Calculated properties

crystal; space group; system; functional; nearest-neighbour distance d_NN of Pt (neighbour: Te), charge +1 [Å]; displacement of Pt from the lattice site in charge state +1 [Å]; nearest-neighbour distance d_NN of Pt (neighbour: Te), charge 0 [Å]; displacement of Pt from the lattice site in charge state 0 [Å]; nearest-neighbour distance d_NN of Pt (neighbour: Te), charge -1 [Å]; displacement of Pt from the lattice site in charge state -1 [Å]
ZnTe; F-43m; Pt on Zn's site; DD-RSH-CAM; 2.59; 0.17; 2.60; 0.24; 2.59; 0.10